Calculated properties

Within HSE06@PBE, tetragonal AgBO2 [I-42d, No. 122] is found to have a calculated E_g (direct) of 3.195 eV.

trigonal SnPBr [P3m1, No. 156] was studied in r²SCAN+D3(BJ), where its calculated E_g (direct) equals 1.363 eV.